First-principles data

Task: estimate the r2SCAN+rVV10 result for Ta2SnMoS6Se2 (space group No. 6) (1/1 superlattice).
Answer: avg. distance from Mo to its 6 NNs 2.489 Å and avg. distance from Sn to its 6 NNs 2.632 Å